{"formula": "one rhenium atom on free-standing graphene with a six-atom hole (one ring) whose 6 rim atoms are replaced by oxygen", "xc": "r²SCAN+rVV10", "remark": "this method missed its lab check", "energy relative to bulk Re (at the transition state for passing through) [eV]": 8.01, "energy relative to an adatom on the pristine sheet (at the transition state for passing through) [eV]": 0.21}
{"formula": "one Re atom on free-standing monolayer h-BN with a single B vacancy whose 3 rim atoms are replaced by O", "xc": "r²SCAN+rVV10", "remark": "this method missed its lab check; the top is a crossing of two electronic states", "energy relative to bulk Re (at the transition state for passing through) [eV]": 9.43, "energy relative to an adatom on the pristine sheet (at the transition state for passing through) [eV]": 1.69}